{"compound": "Al4Ga3In3Sb10", "space_group": "Pm", "method": "PBE+D3", "remark": "doubtful: the gap is so narrow that the bands may be inverted", "hole effective mass (harmonic mean over directions) [mₑ]": 0.083}
{"compound": "NbTaO5", "space_group": "P2/m", "system": "substitutional hydrogen on the oxygen site (site 6 of 6), doped with 10% hydrogen", "method": "PBEsol", "calculated maximum gap around the Fermi energy [eV]": 2.606, "calculated E_gap (HOMO-LUMO) [eV]": 0.000}
{"compound": "Al3CoTi2", "space_group": "P4mm", "method": "MACE-MPA-0 (machine-learned potential)", "remark": "without LO-TO splitting", "highest phonon wavenumber at q = 0 (without LO–TO splitting) [cm^-1]": 373}
{"compound": "wurtzite MgTe (11-20) surface", "system": "20.5 Å thick layer", "method": "MACE-MPA-0+D3(BJ) (machine-learned potential)", "E_surf [J m⁻²]": 0.46}
{"compound": "orthorhombic MnP (100) surface", "space_group": "Pnma", "system": "7.8 Å thick layer", "method": "PBE", "mean nearest-neighbour (NN) spacing [Å]": 2.294, "extent of the slab's atomic coordinates along the surface normal [Å]": 7.218, "minimum distance between any two atoms [Å]": 2.287}
{"compound": "Pd3Rb2Se4 (010) surface", "space_group": "Fddd", "system": "5.5 Å thick layer", "method": "r2SCAN", "CBM depth below vacuum [eV]": 3.40}
{"compound": "AlBN2", "space_group": "P3m1", "system": "(11-20) surface, 7.1 Å film", "method": "r2SCAN+rVV10", "calculated Eg^dir [eV]": 2.934}
{"compound": "Sn3CGe2", "space_group": "P3m1", "system": "neutral vacant germanium site (site 2 of 2), 24-atom supercell, referenced to the pure elements", "method": "rev-vdW-DF2", "remark": "doubtful: it includes the strain energy of another functional's geometry", "energy of formation [eV]": 0.13}